Calculated properties

formula, system, method, remark, log_10 of the elementary rate constant k in s⁻¹ for passage over the barrier at T = 100 °C, log_10 of the elementary rate constant k in s⁻¹ for passage over the barrier at T = 200 °C, log_10 of the elementary rate constant k in s⁻¹ for passage over the barrier at T = 300 °C, log_10 of the elementary rate constant k in s⁻¹ for passage over the barrier at T = 400 °C
amorphous SiO2 with 4.1 OH per nm², "reaction O-H* + O-Nb(OEt)4* → (O)2Nb(OEt)3* + EtOH (later ligand exchange; following O-H* + Nb(OEt)5 → O-Nb(OEt)4* + EtOH; the grafted Nb is bonded to one O and one OH of the surface), 1.45 nm² cell", transition-state theory on HSE06-D3(BJ)//r2SCAN+rVV10 with a ωB97M-V cluster correction, r2SCAN+rVV10 missed its lab check on barriers; one patch of a glass that a learned potential made; the products lie above the transition state, 8.0, 8.9, 9.5, 9.9